{"formula": "ordered WSe0.5S0.5Te", "sg": "Pm", "xc": "LDA", "remark": "doubtful: it includes the strain energy of another functional's geometry", "E_mix (ref. WSTe and WSeTe, both R3m) [meV atom⁻¹]": -2.851}